| compound | space group | method | E_f [eV atom⁻¹] | experiment |
|---|---|---|---|---|
| Na2GaAlSi2O8 | P-4 | r²SCAN | -2.7 | - |
| lithium metagallate (LiGaO2) | I4_1/amd | HSE06 | -2.0 | - |
| Th2AlH5 | I4/mcm | r2SCAN+rVV10 | -0.4 | - |
| zinc-blende copper monobromide | - | HSE06 | -0.5 | formation enthalpy = -0.544 eV/atom (single crystal, 298.15 K) |
| PbBi2S4 | R-3m | r²SCAN | -0.5 | - |
| WRh3 | P6_3/mmc | r²SCAN | -0.3 | - |
| Ti3CdB4 | P-6m2 | r²SCAN | -0.8 | - |
| Ba2Ca2CTe2 | I4/mmm | r2SCAN+rVV10 | -1.1 | - |
| ScCuSn | F-43m | r²SCAN | -0.6 | - |
| pyrite copper disulphide | - | r²SCAN | -0.2 | - |
| Hf2BiS | P-6m2 | r²SCAN | -0.7 | - |
| Rh2B3 | P6_3/mmc | r²SCAN | -0.2 | - |
| Ca2SnS3 | P-3m1 | HSE06 | -1.6 | - |
| EuAg4Sb2 | R-3m | r²SCAN | -0.4 | - |
| LiRh4AlGe2 | R-3m | r²SCAN | -0.7 | - |
| Hf4Al3 | P6/mmm | r²SCAN | -0.4 | - |